Simulation summary

Q: What does DFT (r2SCAN) give for MnNi6Sn (P-6m2)?
A: The plasma frequency ωp is 4.25 eV, the rms band velocity at the Fermi level is 3.10 ×10⁵ m/s, the λ × ρ0 is 10.6 ×10⁻¹⁶ Ω m², the minimum plasma energy ħω_p is 3.89 eV, the largest principal value of ωp is 4.89 eV and the ρλ product along the best axis is 8.03 ×10⁻¹⁶ Ω m².

Task: estimate the r2SCAN+rVV10 result for K2CrPu2Se6 (C2/m).
Answer: nearest-neighbour bond length d(Cr–Se) 2.60 angstrom, nearest-neighbour bond length d(Pu–Se) 2.84 angstrom and nearest-neighbour bond length d(K–Se) 3.25 angstrom

Q: What does DFT (r2SCAN) give for ScAuSi (P6_3mc)?
A: The Im ε_inter at ħω = 0.5 eV is 9.8, the Im ε_inter at ħω = 0.75 eV is 16, the Im ε_inter at ħω = 1 eV is 13, the Im ε_inter at ħω = 1.25 eV is 14, the Im ε_inter at ħω = 1.5 eV is 20 and the Im ε_inter at ħω = 2 eV is 25.

Q: What does DFT (r2SCAN) give for RbSrSiO3(OH) (P2_1)?
A: The unsigned quadrupole coupling constant (QCC) of Sr is 54.9 MHz, the highest zero-field quadrupole resonance frequency of the Sr nuclei is 8.46 MHz, the EFG tensor eigenvalue Vzz for H is 2.47 ×10²¹ V/m², the EFG asymmetry (H) is 0.08, the unsigned quadrupole coupling constant (QCC) of H is 0.171 MHz and the highest zero-field quadrupole resonance frequency of the H nuclei is 0.131 MHz.

Task: estimate the DFT (r2SCAN) result for Er3Ni13B2 (P6/mmm).
Answer: 5d orbital population per Er atom (occupied states) 2.3, occupied Er 5d band center relative to the Fermi level -2.99 eV, 3d orbital population per Ni atom (occupied states) 8.8, occupied Ni 3d band center relative to the Fermi level -2.10 eV, 2p orbital population per B atom (occupied states) 2.7 and occupied B 2p band center relative to the Fermi level -4.55 eV

Task: estimate the DFT (r2SCAN) result for Ti5Cu2Ga5 (C2/m).
Answer: bulk modulus B0 125 GPa

Q: What does DFT (r2SCAN) give for TaFe6P4 (P-6m2)?
A: The maximum sphere-projected spin moment is 2.06 Bohr magnetons.

Q: What does DFT (r2SCAN) give for Na2TlPuO6 (P2_1/c)?
A: The heat of formation is -1.87 eV atom⁻¹.

Task: estimate the DFT (r2SCAN) result for La6Zn5Sb (Cmmm).
Answer: ⟨V_Bader⟩(La) 25.6 Å3, ⟨V_Bader⟩(Zn) 27.3 Å3 and ⟨V_Bader⟩(Sb) 38.1 Å3

Task: estimate the DFT (r2SCAN) result for AgIrS2 (R-3m).
Answer: EFG tensor eigenvalue Vzz for Ag -23.0 ×10²¹ V/m², EFG asymmetry (Ag) 0.00, EFG tensor eigenvalue Vzz for S 0.46 ×10²¹ V/m², EFG asymmetry (S) 0.00, unsigned quadrupole coupling constant (QCC) of S 0.779 MHz and highest zero-field quadrupole resonance frequency of the S nuclei 0.390 MHz

Task: estimate the r2SCAN + SOC result for Cs2CaTa2O7 (I4/mmm).
Answer: spin-orbit-induced spin splitting in the valence band 0.00 meV, valence-band spin-splitting strength αv 0.00 eV Å, SOC-induced conduction-band spin splitting 0.00 meV and conduction band spin splitting parameter αc 0.00 eV Å

Task: estimate the DFT (r2SCAN) result for FePd2 (P-3m1) (remark: metallic, and in good metals electrons carry most of the heat).
Answer: bulk modulus divided by modulus of rigidity 2.82, vl 4.97 km/s, S-wave velocity VS 2.44 km/s, vm 2.74 km/s, characteristic Debye temperature Θ 337 K and minimum lattice contribution to the thermal conductivity 0.93 W m-1 K-1

Task: estimate the DFT (r2SCAN) result for mu-Ta7Fe6.
Answer: atomic volume 14.8 Å3/atom

Q: What does DFT (r2SCAN) give for CaYPd4Al2 (P-6m2)?
A: The ⟨V_Bader⟩(Ca) is 13.7 Å3, the ⟨V_Bader⟩(Y) is 15.1 Å3, the ⟨V_Bader⟩(Pd) is 25.7 Å3 and the ⟨V_Bader⟩(Al) is 10.6 Å3.

Q: What does DFT (r2SCAN) give for La3Ni7Ru2 (R-3m)?
A: The intensity reflection coefficient at 450 nm is 59 %, the intensity reflection coefficient at 550 nm is 60 %, the intensity reflection coefficient at 633 nm is 61 % and the intensity reflection coefficient at 650 nm is 61 %.

Task: estimate the DFT (r2SCAN) result for Ca2Pd2In (Cmmm).
Answer: ε1 at 633 nm -5.1 and imaginary relative permittivity (2nk) at 633 nm 13